We ran DFT-PBEsol on a hexagonal LiAgF₂(11-20) slab [P6₃/mmc, hexagonal] (5.9 Å slab) and found that its mean distance to the nearest neighbour is 2.000 Å, its distance between the film's outermost nuclei is 4.493 Å and its shortest distance between two atoms is 1.882 Å.
When a 2D sheet of trigonal CuSb₂GaSe₅ [P3m1, trigonal] (1L) is calculated with PBE+D3(BJ) (remark: doubtful), the work function is 4.54 eV.
We ran SevenNet-l3i5 (machine-learned potential) on orthorhombic PbSn [Pmma, orthorhombic] and found that its formation energy is 0.10 eV/atom.
When monoclinic In₃Al₂GaP₃As₃ [Cm, monoclinic] is calculated with DFT-PBEsol, the density is 4.525 g/cm³, the mean distance to the nearest neighbour is 2.469 Å, the lattice constant a is 7.051 Å, the lattice constant b is 12.21 Å, the lattice constant c is 7.099 Å and the β of the conventional cell is 109.3 °.
When a (10-10) surface slab of Al₅GaN₆ (thickness ≈ 9 Å, indexed as {11-20} in the underlying hexagonal cell) is calculated with DFT (r2SCAN), the calculated band gap is 3.35 eV.
When a 2D sheet of orthorhombic ReVS₃Te [Pmn2₁, orthorhombic] (thickness of 2 layers) is calculated with PBE+D3(BJ), the cleavage energy is 0.68 J/m2.
We ran DFT (LDA) on a monoclinic PtPdGeSi(010) slab [P2₁/m, monoclinic] (3.6 Å slab) and found that its work function is 4.93 eV.
We ran DFT-PBEsol on a Sb dopant on a Sn site (Sb(Sn)) in tetragonal SnF₂ (1 in every 8 substituted) and found that its net spin moment of the cell is 1 μB and its largest spin moment on one atom is 0.261 μB.
We ran DFT-PBEsol on the (11-20) surface of CoNiCu [P3m1] (4.9 Å film) and found that its density of states within about 0.2 eV of the Fermi level is 1.143 states/eV per atom, its spin polarisation near the Fermi level is -69.81 % and its largest spin moment on one atom is 1.865 μB.
Measurements on CoFe (CuZn type, Pm-3m) find a saturation moment per atom of 2.35 μB (0 K, ordered state). When monoclinic CoFe [C2/m, monoclinic] is calculated with DFT-PBE, the net magnetic moment is 2.19 μB/atom.
We ran hybrid DFT (HSE06) on a neutral vacancy on the Cu sublattice (V(Cu)) (site 2 of 2) in orthorhombic Cu₂InGaO₄ [Pmma, orthorhombic] (supercell of 32 atoms) (remark: doubtful) and found that its net spin moment of the cell is 0.111 μB and its largest spin moment on one atom is 0.334 μB.
We ran DFT-PBEsol on an orthorhombic SnPb₂S₃(100) slab [Immm, orthorhombic] (8.3 Å slab) and found that its mean distance to the nearest neighbour is 2.664 Å, its distance between the film's outermost nuclei is 6.403 Å and its shortest distance between two atoms is 2.604 Å.